Computed values

Al2PbCaO5 [#8] by r2SCAN => hole conductivity effective mass (directional harmonic mean) 1.488 m_0, median ħω of optical transitions 7.818 eV
Co3Pt [#44] by r2SCAN => density of states within about 0.2 eV of the Fermi energy 0.791 states/eV per atom, mean Fermi velocity ⟨vF⟩ 3.754 10⁵ m/s, spin polarization P close to the Fermi level -62.91 %, maximum local spin moment 1.999 μ_B, orbital part of the moment on the most strongly magnetic element 0.085 μ_B
SnTi2Ca2O8 [#12] by r2SCAN+rVV10 => mean atomic volume 13 Å³ per atom
AlSc4SeS2 [#10] by vdW-DF2 => ΔEf -1.4 eV/atom
GaPd2Ba [#166], -0.5% equibiaxial strain in (0001) by LDA => calculated bandgap 0.0 eV
Al5Ti4Pt [#83], under uniaxial strain of +1.2% in the [001] direction by HSE06 => calculated bandgap 0.0 eV
Cu2SrO2 [#141] by optB88-vdW => hole conductivity effective mass (directional harmonic mean) 0.696 m_0
Ag4CuIn3 [P3m1], -0.8% biaxial strain in the (11-20) plane by r2SCAN => lattice parameter a 3.096 Å, cell parameter along the c axis 18.04 Å, calculated density 9.232 g cm⁻³, mean NN distance 2.826 Å, shortest Cu–neighbor distance in the first coordination shell 2.657 Å, d_max from Cu to its first coordination shell 2.715 Å
LiLuS2 [R-3m], -4.5% biaxial strain in the (0001) plane by LDA => hole conductivity effective mass (directional harmonic mean) 0.475 m_0, strain energy per atom 40.58 meV/atom, ⟨σ∥⟩ (tension positive) -8.165 GPa
Y4CuAg3Te8 [#81], lattice fixed to that of Ag3CuIn4Te8 by r2SCAN => conduction-band effective mass 1.07 m_0
PbCuInS3 [#63] by r2SCAN => mean atomic volume 21 Å³ per atom
TiCo2Al2 [R3m], -2% uniaxial strain along [0001] by PBEsol => lattice parameter a 2.762 Å, cell parameter along the c axis 29.38 Å, calculated density 5.641 g cm⁻³, mean NN distance 2.440 Å, shortest Co–neighbor distance in the first coordination shell 2.438 Å, d_max from Co to its first coordination shell 2.762 Å
Al6NiIr3Co2 [#6] by r2SCAN => average Ir-site bond length (14 nearest neighbors) 2.727 Å
TaPd [P4/nmm] by HISS => mean atomic volume 16 Å³ per atom
Ni2Au7 [#162] by EAM (force field) (remark: without LO-TO splitting) => maximum zone-center phonon frequency (no LO-TO splitting) 171 1/cm
LaPd4Al3 [C2/m], +1% biaxial strain in the (0001) plane by r2SCAN => d_max from La to its first coordination shell 3.162 Å, relative change in the (0001) interplanar spacing -0.964 %
In7Ir2Ca [#139] by PBEsol => stiffness matrix element C33 100.4 GPa, stiffness matrix element C44 30.38 GPa, νH 0.325, longitudinal sound velocity vl (polycrystalline) 3.597 km/s, polycrystalline shear wave velocity 1.830 km/s, θD^el 216.9 K
Bi2HgO4 [#12] by HISS => calculated bandgap 3.6 eV
BiBaLi [#194] by r2SCAN+SOC => calculated minimum vertical band gap 0.547 eV
LaRu2Si [Cmcm] by PBEsol => ΔEf -0.6 eV/atom
FePt2Ga [I4/mmm], +2% uniaxial strain along [001] by PET-OMat-S (machine-learned potential) => strain energy per atom 2.882 meV/atom, uniaxial stress (+ tensile, − compressive) 3.301 GPa
Ga2Hf2O7 [C2/m] by PBEsol => mean atomic volume 12 Å³ per atom
TiLi2Sr2Se5 [#12] by SevenNet-l3i5 (machine-learned potential) (remark: without LO-TO splitting) => maximum zone-center phonon frequency (no LO-TO splitting) 365 1/cm
B2 ZnY [#221] by LDA => density of states within about 0.2 eV of the Fermi energy 1.165 states/eV per atom, mean Fermi velocity ⟨vF⟩ 2.774 10⁵ m/s